Within r2SCAN, AlGaSeS (R3m, rhombohedral) is found to have an average volume per atom of 24 Å³/atom. Within r2SCAN+rVV10, CsRbMo3Tc3Sb3Se3 (P21/m) is found to have an average volume per atom of 26 Å³/atom.